DFT results

Q: What does HSE06 give for AlBeAsPo (R3m)?
A: The calculated minimum direct band gap is 2.07 eV.

Task: estimate the HSE06 result for HfAl4C4 (P-3m1).
Answer: calculated minimum direct band gap 1.35 eV

Task: estimate the HSE06 result for PbBi12O20 (I23).
Answer: calculated minimum direct band gap 3.35 eV, crystallographic density D_x 9.17 g/cm3 and E_hull (compound itself excluded from the hull) 14 meV atom⁻¹

Q: What does HSE06 give for Al3Ga3SrBa3O12Te (R3c)?
A: The calculated minimum direct band gap is 3.33 eV and the bandgap calculated with spin–orbit coupling (SOC) is 3.13 eV.